Calculated properties

low-density non-crystalline InGaZnO4 (mass density 5.53 g/cm³), O atom (bonded to 1 In and 2 Ga; 3.79 Å from the defect) at an O vacancy holding two H (charge +2; as one H on metal and a hydroxyl; the missing O was bonded to 1 Ga and 2 Zn; nearest metals Ga at 2.1 Å, Zn at 2.2 Å, Zn at 2.5 Å, Zn at 3.3 Å and Ga at 3.9 Å) | HSE06 on r2SCAN geometries (remark: such values missed their lab check; a learned potential made the glass) | NQCC C_Q for ¹⁷O 6.47 MHz